Simulation summary

GaN (space group P63mc), pure screw threading dislocation with b = [0001], b = [0001], line direction [0001], lowest-energy core found, dislocation dipole with 18 Å core separation | r2SCAN (remark: not checked against measurements) | minimum gallium-nitrogen bond length at the dislocation core: 1.88 angstrom | maximum Ga–N bond length at the dislocation core: 2.18 angstrom | d_Ga-Ga (core): 2.25 angstrom | d_N-N (core): 1.48 angstrom